Simulation summary

We ran r2SCAN+rVV10 on the etch step (*Ge)SiH(OH)2 + HCl(g) → *GeH + SiHCl(OH)2(g) (HCl breaking the last Si-Ge back bond) on Ge(111) with a monolayer of H (one on each outermost Ge atom) (supercell cross-section 1.25 nm²) and found that its Si-Cl distance at the transition state (a bond that the reaction forms) is 2.80 Å, its Ge-H distance at the transition state (a bond that the reaction forms) is 1.82 Å, its scissile Cl–H bond length in the transition structure is 1.79 Å, its scissile Si–Ge bond length in the transition structure is 2.72 Å and its lower limit for the imaginary reaction-coordinate frequency of the activated complex is 583 cm⁻¹.